Computed values

r2SCAN meta-GGA predicts that Al at the Ir(111)/TaN(0001) coincidence interface with Ta-terminated WC-type TaN (most stable site, one solute atom per 1.02 nm², matched at 16:13 surface cells, rotated by 13.9°, TaN strained by 2.7% and 2.7%) (remark: an idealized interface, with no sites tried inside the TaN) has a solute-to-nearest-Ir distance for the Al solute of 2.66 angstrom, an Al solute charge from Bader analysis of 2.27 e and a Voronoi volume of the Al solute of 14.5 Å3. r2SCAN meta-GGA gives Al at the coincidence interface of Ir(111) with Ti-terminated TiN(111) (most stable site, one solute atom per 1.02 nm², matched at 16:13 surface cells, rotated by 13.9°, TiN strained by 0.8% and 0.8%) (remark: an idealized interface, with no sites tried inside the TiN) a solute-to-nearest-Ir distance for the Al solute of 2.69 angstrom, an Al solute charge from Bader analysis of 2.27 e, a Hirshfeld spin moment of the Al solute of 0.00 μB and a Voronoi volume of the Al solute of 14.4 Å3.